Simulation summary

ZrAgIn2 intermetallic (P4/mmm, #123); HSE06; density of states within about 0.4 eV of the Fermi energy 0.317 states/eV per atom